Q: What does r2SCAN+rVV10 give for orthorhombic inverse perovskite Ca3SiO in Pnma?
A: The magnetic moment is 0.00 μB per atom.

Task: estimate the r2SCAN+D4 result for PtTe2 in P-3m1.
Answer: magnetic moment 0.00 μB per atom

Q: What does DFT (r2SCAN) give for Ta3YN6 in Pnma?
A: The magnetic moment is 0.00 μB per atom.

Q: What does DFT (r2SCAN) give for DyRhGe in Pnma (remark: 4f moments left out)?
A: The magnetic moment is 0.00 μB per atom.

Task: estimate the r2SCANh result for Ge5Si11 in P1.
Answer: magnetic moment 0.00 μB per atom

Q: What does r2SCAN+rVV10 give for SnSb2Te4 in R3m?
A: The magnetic moment is 0.00 μB per atom.

Task: estimate the HSEsol result for Cd8Hg3PbS12 in P1.
Answer: magnetic moment 0.00 μB per atom

Q: What does DFT (r2SCAN) give for FeZr26P27 in Fm-3m?
A: The magnetic moment is 0.07 μB per atom.

Q: What does DFT (r2SCAN) give for Ir2Lu in Fd-3m?
A: The magnetic moment is 0.00 μB per atom.

Task: estimate the r2SCAN+U result for OsCr7Nd8O24 in P-1 (remark: 4f moments left out).
Answer: magnetic moment 0.05 μB per atom

Task: estimate the DFT (r2SCAN) result for W8Sn7PdO32 in C2.
Answer: magnetic moment 0.00 μB per atom

Task: estimate the DFT (r2SCAN) result for NbTi3C4 in Cmmm.
Answer: magnetic moment 0.00 μB per atom

Task: estimate the DFT (r2SCAN) result for SrCu2Al3 in P6/mmm.
Answer: magnetic moment 0.00 μB per atom

Task: estimate the DFT (r2SCAN) result for Ru12U2Si7 in P-6.
Answer: magnetic moment 0.00 μB per atom

Task: estimate the DFT (r2SCAN) result for Mo2Ta2C3 in R-3m.
Answer: magnetic moment 0.00 μB per atom

Task: estimate the hybrid DFT (HSE06) result for Ba3Ti3O12B2 in P-62m.
Answer: magnetic moment 0.00 μB per atom

Q: What does DFT (r2SCAN) give for Bi2Ga2Y5 in Cmce (remark: the magnetic order is undecided)?
A: The magnetic moment is 0.11 μB per atom.

Task: estimate the r2SCAN+U result for MnCu7Sr16O28 in P1 (remark: the magnetic order is undecided).
Answer: magnetic moment 0.08 μB per atom

Q: What does r2SCAN+U give for MoGaSr2O6 in I4/m?
A: The magnetic moment is 0.00 μB per atom.

Task: estimate the DFT (r2SCAN) result for IrPSe in P213.
Answer: magnetic moment 0.00 μB per atom

Task: estimate the DFT (r2SCAN) result for Sn4RhLi in I4/mcm.
Answer: magnetic moment 0.00 μB per atom

Q: What does r2SCAN+rVV10 give for Cu15MnLa16Sb32 in I-42m (remark: the magnetic order is undecided)?
A: The magnetic moment is 0.00 μB per atom.

Q: What does r2SCAN+U give for Mn5Si4O14 in P-1?
A: The magnetic moment is 0.00 μB per atom.

Q: What does hybrid DFT (HSE06) give for GaLa2N3 in C2/c?
A: The magnetic moment is 0.00 μB per atom.